{"compound": "bare (10-10) surface of GaN", "system": "ordered monolayer of the phosphonic acid C10H6F17O3P (R-PO(OH)2 → RPO3H* + H*, R = 1H,1H,2H,2H-perfluorodecyl, H* on a surface anion), 2.03 molecules per nm², 1 per cell", "method": "optB88-vdW on rev-vdW-DF2 geometries", "remark": "not checked against measurements; protons moved, so the layer isn't quite the equation's product", "reaction energy per molecule relative to the uncoated surface and gas-phase molecules (negative = favorable) [eV]": -6.38}
{"compound": "methyl-terminated OSG (SiCOH) with Me/Si = 1.0 (Si22C22O33H66 cell)", "system": "reaction Si-CH3 + HBr → Si-Br + CH4 of one molecule with one Si-CH3 bond, at one 1.84 Å bond picked as typical, with the attacked Si bonded to O at 1.63, O at 1.63, O at 1.63 and C at 1.84 Å, and the leaving C to 3 H and 1 Si at angles of 111°, 111° and 111° to the bond, in the product", "method": "r2SCAN+rVV10", "remark": "the glass is a bond-switching model", "QTAIM charge of the attacked Si center [e]": 3.16, "Bader charge on the Br atom of the molecule [e]": -0.71}
{"compound": "ZnO (P63mc) with V on 1.39% of the Zn sites (5.9×10²⁰ cm⁻³)", "system": "periodic array of neutral dopants, at the undoped r2SCAN lattice, no spin-orbit coupling", "method": "LAK on r2SCAN geometries", "remark": "the same calculation in HSE06 missed its lab check", "BM shift (undoped host, RBA, same electron density n) [eV]": 0.923, "electron optical mass (pristine host, rigid-band model, same carrier concentration) [mₑ]": 0.398, "ħω_p (unscreened, undoped host in the RBA, equal electron density) [eV]": 1.43}
{"compound": "clean platinum (111) surface", "system": "ordered monolayer of the phosphonic acid C11H23O3P (R-PO(OH)2 → RPO3H* + ½ H2, R = undec-10-enyl), 3.75 molecules per nm², 1 per cell", "method": "optB88-vdW on rev-vdW-DF2 geometries", "remark": "this kind of calculation missed its lab check; such changes were mostly too negative; noisy by about 0.05 eV", "work function change upon coating [eV]": -1.58}
{"compound": "AlN(10-10) with 1 ML of OH on Al and 1 ML of H on N (1 ML = one per top-layer atom of that element)", "system": "W atom (bonded to 6 F, and to O of the surface) of intact adsorbed WF6, coverage 1.08 per nm²", "method": "r2SCAN+rVV10", "remark": "the surface is metastable, as it has a lower form; partly dissociated, with a bond stretched by over 18%; at best metastable, as a reacted form is lower; a bond of the surface opens", "minimum bond distance r_min(W–F) [Å]": 1.85, "W-F bond length (max) [Å]": 2.19, "W(adsorbate)-O(surface) bond distance [Å]": 1.81, "height h above the top non-H atom of the adsorbate-free slab [Å]": 1.5}
{"compound": "In at the coincidence interface between Ru(0001) and bcc Ta(110)", "system": "substituting on the most open Ru site, one solute atom per 0.76 nm², matched at 6:5 surface cells, rotated by 19.5°, Ta strained by 0.2% and -1.8%", "method": "r2SCAN", "remark": "not checked against measurements; an idealized interface, with no sites tried inside the Ta", "impurity segregation energy with respect to the substitutional position in bulk Ru (negative = attractive) [eV]": -0.35}
{"compound": "single-electron reduction [TiF4(H2O)2] → [TiF4(H2O)2]⁻ in aqueous solution", "method": "ωB97M-V/C-PCM//B3LYP-D4 with no outer waters and a literature proton hydration energy", "remark": "the same calculation in ωB97M-V/SMD missed its lab check", "E⁰ vs. standard hydrogen electrode [V]": -0.31}
{"compound": "gaseous Hf(iPr)(NMe2)3⁻", "system": "doublet, anion of: tris(dimethylamido)(isopropyl)hafnium", "method": "ωB97X-D3(BJ)", "remark": "the ion is at best metastable", "net atomic charge of hafnium in the Hirshfeld scheme [e]": 0.51, "isopropyl Hirshfeld charge [e]": -0.37, "minimum Hirshfeld fragment charge q(NMe₂) of one dimethylamido ligand [e]": -0.39, "max. Hirshfeld charge per NMe₂ ligand [e]": -0.35, "Hirshfeld spin population on the Hf atom": 0.67, "stockholder spin population of the i-Pr ligand": 0.05}